First-principles data

With r2SCAN, we obtain for YLiSe2 (P-3m1, trigonal) a computed lowest direct bandgap of 2.649 eV.

With r2SCAN, we obtain for In2AlAs3 (Cmc2_1, orthorhombic) a computed lowest direct bandgap of 0.916 eV.